Computed values

1. TiSiC2 (P6_3mc, no. 186): PET-OMAD-S (machine-learned potential) formation energy -0.07 eV/atom
2. Y2Pt2AsSb (R3m, no. 160): rev-vdW-DF2 formation energy -1.14 eV/atom
3. AlBNP (P3m1, no. 156): rSCAN formation energy -0.88 eV/atom
4. RuC2 (Pmmn, no. 59): MS2 (remark: doubtful: it includes the strain energy of another functional's geometry) formation energy 0.56 eV/atom
5. WGeO4 (Pnna, no. 52): revPBE (remark: doubtful: it includes the strain energy of another functional's geometry) formation energy -1.66 eV/atom
6. Sc3InAlN5 (Cm, no. 8): PET-OMat-S (machine-learned potential) formation energy -1.29 eV/atom
7. Ca2ZnAs2 (I4/mmm, no. 139): PBE+D3(BJ) formation energy -0.79 eV/atom
8. Ba2NiCdC6 (Fm-3m, no. 225): DFT (LDA) (remark: doubtful: it includes the strain energy of another functional's geometry) formation energy 1.94 eV/atom